Calculated properties

substitutional defect C_Se in an unsupported 1T-SnSe2 sheet one monolayer thick by hybrid DFT (HSE06) (remark: the same atoms are lower as another defect; such values missed their lab check) -> ε(2+/+) − E_v 0.42 eV, E_c − ε(2+/+) 1.10 eV, ε(+2/+1) − E_vac -6.15 eV, ε(+/0) − E_v 0.97 eV, E_c − ε(+/0) 0.56 eV, ε(+1/0) − E_vac -5.61 eV
ThCr2Si2-type ScCo2Si2, (100) single crystal, transport along [010], fully diffuse surface scattering (p = 0) by r²SCAN + a Boltzmann size-effect model (remark: not checked against measurements; its bulk resistivity comes from a calculation that missed its lab check) -> ρ(295 K) of a square wire, w = h = 5 nm 57.9 micro-ohm cm, ρ(295 K) of a square wire, w = h = 10 nm 38.6 micro-ohm cm, ρ(295 K) of a square wire, w = h = 20 nm 28.4 micro-ohm cm
V_O in low-density a-InGaZnO4 (4.75 g/cm³), sample-averaged, Fermi level at the conduction band minimum (n-type limit), ½O2 reference by DD-PBE0 (remark: a learned potential made the glass; not checked against measurements) -> combined formation (lowest) and long-range migration energy, E_f + E_b, in the +2 charge state 5.78 eV
gaseous HfF3(OH), name: trifluoro(hydroxo)hafnium by CCSD(T)//ωB97X-D3(BJ) (remark: not checked against measurements) -> vertical ionisation energy (VIE) 13.05 eV, adiabatic IE 12.06 eV, adiabatic electron affinity (EA_a) 0.07 eV, vertical detachment energy (VDE) of the anion 1.81 eV
Si dangling bond with two C back-bonds and one N back-bond near the nitridated SiO2/4H-SiC(11-20) interface, 0.6 Å into the 4H-SiC from interface 1, total charge 0, reaction: Si-H + NH3 → Si-NH2 + H2 by RPBE (remark: one path at one site in one model; not checked against measurements) -> E_a (forward) 3.20 eV, reverse barrier 3.93 eV, E_FS − E_IS -0.73 eV
ZrSi2 (zirconium disilicide) in Cmcm, vacancies created by randomly removing Si atoms, c = 11.8/100 per lattice site, or 18% relative to Si sites only by r²SCAN on PBEsol geometries -> approx. Zr share of PDOS(E_F) 78 %, approx. Si share of PDOS(E_F) 22 %
clean (100) facet of TiN, ordered monolayer of the alkyne C10H18 (R-C≡CH → RCC* + ½ H2, R = octyl), 3.74 molecules per square nanometre, with 1 in the computational cell by optB88-vdW on rev-vdW-DF2 geometries (remark: not checked against measurements) -> ΔE_rxn per molecule (vs uncoated surface + gas, negative if favourable) -1.28 eV
cyclo[C(CH2CH3)CH2CH2CH2CH] adsorbed on Ni/Si-terminated NiSi(010) (axes b < a < c) by rev-vdW-DF2 (remark: this method missed its lab check on binding energies) -> Gibbs free energy change on adsorption (harmonic) at 200 °C and 10 Pa -0.49 eV, Gibbs free energy change on adsorption (harmonic) at 300 °C and 10 Pa -0.19 eV, Gibbs free energy change on adsorption (harmonic) at 400 °C and 10 Pa 0.10 eV
amorphous SiO2 layer on beta-Ga2O3(010), Ga atom (bonded to 5 O at 1.77 to 2.02 Å; 0.5 Å into the amorphous SiO2 from the interface) in a stack by HSE06 ΔSCF (remark: atoms' shifts narrowly missed their lab check; one small model of the interface; includes this model's interface dipole) -> Ga 2p BE shift vs. the mean BE inside β-Ga2O3 0.96 eV
TiSi in Pnma, 0.2 at.% excess Si by RPBE + dilute-defect thermodynamics (remark: the same calculation in r2SCAN missed its lab check on diffusion in compounds) -> effective activation energy for diffusion via Si vacancies along the b axis at 300 °C (formation + migration) 4.39 eV, effective activation energy for diffusion via Ti vacancies along the b axis at 300 °C (formation + migration) 3.31 eV, apparent b-axis diffusion activation energy at 300 °C, Ti antisite–vacancy complex mechanism, formation plus migration 10.68 eV, total effective activation energy along b for diffusion by vacancy pairs (divacancies) at 300 °C, formation plus migration 4.69 eV, effective Arrhenius activation energy at 300 °C for interstitial diffusion of Si along [010], defect formation included 3.87 eV
reactant complex of the gas-phase ligand exchange MoH2Cp2 + AlI3 → MoHCp2I + AlHI2, spin singlet by ωB97M-V//ωB97X-D3(BJ) (remark: not checked against measurements) -> H(298 K) − ΣH(free reactants, 298 K) -135.7 kJ/mol
single P adatom on a MoS2 monolayer by r²SCAN+rVV10 (remark: not checked against measurements) -> adatom adsorption energy, E_ads = E(slab+atom) − E(slab) − E(atom) -0.777 eV
Σ67 STGB in fcc Al (GB plane (972), rotation axis [-111]) by RPBE (remark: not checked against measurements) -> work of separation 1.34 J m⁻²
interstitial O in a stack of amorphous Al2O3 between W(110) electrodes with 6.2 more O per nm², 3.3 Å inside the electrode from interface 1, 8.8×10¹³ per cm² by DFT-PBEsol (remark: one site in one model; only its sign was checked against measurements) -> electron injection barrier shift (positive = EWF increase) 0.00 eV
the gas-phase silylation Ga(C2H5)3 + Si2H6 → Ga(C2H5)2(SiH3) + SiH3CH2CH3 by PW6B95-D3(BJ)//ωB97X-D3(BJ) (remark: not checked against measurements) -> enthalpy of activation at 298 K (singlet pathway, from separated reactants) 111.8 kJ/mol
Ca and Hf co-doped wurtzite AlN (16.7% and 16.7% of cation sites, respectively), σ = 0, single SQS configuration, Al32Ca8Hf8N48 by DFT-PBEsol -> static dielectric constant perpendicular to c at fixed strain 10.27, κ_33 (static, fixed strain) 13.26
neutral loss of OH on electron ionization of gaseous SnF2(OH)2 (products: SnF2(OH)⁺ + OH + 2 e⁻) by CCSD(T)//ωB97X-D3(BJ) (remark: not checked against measurements) -> thermodynamic energy threshold E_thr at 0 K 13.16 eV
amorphous In-Ga oxide (In:Ga = 1:5), O atom (bonded to 3 Ga at 1.86 to 1.89 Å), defect-free, quenched sample 1 by HSE06 on r²SCAN geometries (remark: such values missed their lab check; a learned potential made the glass) -> C_Q(¹⁷O) 5.15 MHz
pseudomorphic Al0.25Ga0.75N on GaN(0001), Al atom (bonded to 1 H at 1.76 Å and 4 N at 1.93 to 2.00 Å; bonded to the added H; 0.9 Å into the Al0.25Ga0.75N from the interface at the N face (000-1) of GaN) at interstitial H (charge -1; 0.3 Å into the Al0.25Ga0.75N from the interface at the N face (000-1) of GaN) in a stack by HSE06 ΔSCF (remark: atoms' shifts narrowly missed their lab check; one small model of the interface; the alloy is an ordered stand-in; the frozen core made Al's shifts 12% off in test molecules) -> Al 2p BE shift (reference: mean line position inside defect-free Al0.25Ga0.75N) -0.65 eV
alpha-quartz silica in P3_221, defect pair of Mg on the Si site and B on the Si site, charge 0, spin 1/2, about C1 symmetry, nucleus: Si with 4 O at 1.60 to 1.61 Å, 3.59 Å from the atom with the most spin by DD-PBE0 on HSE06 geometries -> integrated spin magnetization in the atom's Voronoi volume 0.000 electrons
the gas-phase dissociation SnCl4 → SnCl3 + Cl by B2GP-PLYP-D3(BJ)//ωB97X-D3(BJ) (remark: not checked against measurements) -> energy required to break the bond at T = 0 K 3.49 eV
InP (F-43m) with a substitutional silicon concentration of 1.2×10²¹ cm⁻³ (6.25% of the phosphorus sublattice), periodic doping, neutral charge state, lattice vectors held at pristine r2SCAN+rVV10 values, SOC off by LAK on r²SCAN geometries (remark: the same calculation in HSE06 missed its lab check) -> calculated ΔE_g (undoped host, same hole density, jellium background) 0.018 eV, absorption-edge blueshift for the pristine host with as many holes and a uniform compensating background 0.477 eV, hole optical effective mass (undoped host, same hole concentration, jellium background) 0.581 m_0, unscreened plasma frequency ħω_p (undoped host, same hole density, compensating jellium) 1.71 eV
α-alumina, Cd on the Al site, lowest-energy configuration for each charge state by DD-r²SCAN (remark: the supercell may bias an open shell's anisotropy; not checked against measurements) -> strain derivative of the defect formation energy, dE_f/dε, for biaxial tension in the (001) plane, q = +1, E_F at the VBM -215 meV/%, ∂E_form/∂ε for [100] uniaxial loading with free lateral relaxation, tensile strain positive, charge +1, Fermi energy at the VBM -76 meV/%
surface reaction SiCl3N(C(CH3)(NCH3))(CH3)(ads) → Me-amd(ads) + SiCl3(ads) on CoSi2(111) (Si termination), Me-amd: N,N'-dimethylacetamidinate by optB88-vdW//rev-vdW-DF2 (remark: the same calculation in rev-vdW-DF2 missed its lab check; a lower, chelated state may have been missed; only an estimate, as no saddle converged) -> activation energy (E_a) relative to the adsorbed reactant state 0.82 eV